First-principles data

Formula	Space group	System	Theory	Cell volume per atom [A^3/atom]
Cs4Pb4I3Cl9	Pm	+3% biaxial strain in the (100) plane	r2SCAN meta-GGA	38.5
TaPd	P4/nmm	+1% uniaxial strain along [100]	DFT (PBEsol)	16.1